compound  space group  system  functional  lowest zone-centre optic mode frequency (negative when imaginary) [cm-1]
Fe4AuGeC2  P-6m2, hexagonal  -  r²SCAN  40.74
Nb2PtNi3  Pmm2, orthorhombic  -  PET-OMat-S (machine-learned potential)  84.51
Pt2Pd3  I4/mmm, tetragonal  -  r²SCAN  65.12
TiVB6  Cm  -  MACE-MPA-0 (machine-learned potential)  263.2
V4O5  I4/m, tetragonal  -  PET-OMat-S (machine-learned potential)  -184.8
SnGe2SeTe2  I4/mmm, tetragonal  -  GGA-PBEsol  -61.40
B4P3As  R3m, rhombohedral  -  GFN1-xTB (tight binding)  127.4
VCoGe2  P4/nmm, tetragonal  -  GGA-PBEsol  98.50
Ti2RuNi2Al5  P4/mmm, tetragonal  -  PET-OMat-S (machine-learned potential)  90.15
Ni4Cu3  I4/mmm, tetragonal  -  GGA-PBEsol  128.5
C8H6F3NO  P-1, triclinic  at 4.5 GPa  r2SCAN+D3(BJ)  66.10
Lu  P63/mmc  +0.75% uniaxial strain along [11-20]  HSE06  64.97
RuAsTe  P21, monoclinic  -  PET-OMat-S (machine-learned potential)  89.05
CaZn2Bi2  P-3m1, trigonal  -  GGA-PBEsol  27.63
NbMoSi2C4  P3m1, trigonal  -  GGA-PBEsol  70.90
Ti5Cu3Co2  P3m1  -  PET-OMat-S (machine-learned potential)  32.38